First-principles data

[r2SCAN] Ba[BO(OH)2]2 (C2/m) (remark: without LO-TO splitting): highest-frequency Γ mode without LO–TO splitting = 2886 cm^-1
[r2SCAN] Ir4SnB2 (I4/mcm): ΔEf = -0.05 eV per atom
[r2SCAN] K2ZnO2 (No. 72): volume per atom = 16.7 Å³ per atom
[PBEsol] CaCuSb2 (No. 129), wavelength: 633, thickness: 10: yellowness (b*) = 0.00, C*ab = 24, flat-surface solar absorptance = 36 %, visible light transmittance of a film 10 nm thick = 59 %, photon-energy span of the hyperbolic band = 0.00 eV, polarization contrast in reflectance at 633 nm = 36 points
[HSE06] Rb2Sn2O3 (R-3m): magnetic moment per atom = 0.00 μ_B/atom
[r2SCAN, of the electrons alone, at long wavelengths] Rb3TaO4 (Pmmn): refraction index = 1.604, linear birefringence = 0.010
[r2SCAN+rVV10] Tl2SrO2 (No. 166): calculated band gap = 1.98 eV
[r2SCAN] Rb2MgH4 (No. 62): r2SCAN-calculated ε_inf = 2.71